crystal; system; method; lattice constant a [Å]; cell parameter along the c axis [Å]; mean distance between the dopant and its 10 nearest neighbours [Å]; volumetric strain based on volume per atom [%]
tetragonal diplatinum silicide; Zn_Pt defect, substitution level 1/16; DFT-r2SCAN; 3.933; 6.005; 2.696; 0.241